H3O⁺-mediated Si–N bond hydrolysis in SiF3–NHSi(CH3)3 (SiCN cluster model) in aqueous solution, 3 further explicit waters, etchant at 1 mol/L, an alternative to the lowest path found, associative path by PBE0-D3(BJ)/SMD//B3LYP-D4 (remark: this method missed its lab check; probably too high, as the hydronium must stay beside the bond; ωB97M-V's Si-N barriers are far below those from measured etch rates) -> Gibbs energy of activation at 25 °C taken as the largest increase from the reactants or any preceding minimum 55.8 kJ/mol
a-InGaZnO (In:Ga:Zn = 1:3:6), O atom (of a hydroxyl; neighbours Zn at 1.98 Å (which has 4 O), Zn at 2.05 Å (4 O), Zn at 2.08 Å (4 O); H at 0.997 Å; 1.0 Å from the defect) at interstitial H (charge +1; as a hydroxyl; nearest metals Zn at 2.4 Å, Zn at 2.4 Å, Zn at 2.5 Å, Ga at 2.6 Å and Zn at 2.6 Å) by LAK on r2SCAN geometries (remark: such values missed their lab check; a learned potential made the glass) -> nuclear quadrupole coupling constant C_Q of ¹⁷O -4.16 MHz, electric field gradient asymmetry parameter 0.39
amorphous indium zinc oxide with an atomic In:Zn ratio of 2:1, O atom (bonded to 1 In and 3 Zn; 2.92 Å from the defect) at an O vacancy holding two H (charge +2; as one H on metal and a hydroxyl; the missing O was bonded to 2 In and 2 Zn; nearest metals Zn at 2.2 Å, In at 2.2 Å, Zn at 2.3 Å, In at 2.6 Å and In at 2.9 Å) by DFT (r2SCAN) (remark: such values missed their lab check; a learned potential made the glass; includes a lasting rearrangement of the glass) -> nuclear quadrupole coupling constant C_Q of ¹⁷O 3.90 MHz, electric field gradient asymmetry parameter 0.30
WOCl4* → WOCl3* + Cl* on H-precovered, Si-terminated tetragonal WSi2(112) (7.2 H/nm²), 1.24 nm² cell by r2SCAN+rVV10//rev-vdW-DF2 (remark: the same calculation in rev-vdW-DF2 missed its lab check on clean surfaces' barriers; the layer rearranges into a higher form than its reference, and a lower one may exist; any barrier to entering the layer is left out; DFT didn't follow the whole path) -> ETS − E(gas-phase reactant) -1.13 eV